{"compound": "Ta2O5 (tantalum(V) oxide)", "space_group": "Pmmn", "system": "(010) facet, 13.0-Å-thick slab", "experiment": "Ta2O5 (phase not stated): electron affinity = 3.3 eV", "method": "DFT-PBEsol", "conduction band minimum below the vacuum level [eV]": 4.75}
{"compound": "ZnO", "space_group": "P42/mnm", "system": "(110) surface, 13.7 Å film", "experiment": "ZnO (P63mc): electron affinity = 4.45 eV", "method": "r2SCAN+D3(BJ)", "conduction band minimum below the vacuum level [eV]": 4.64}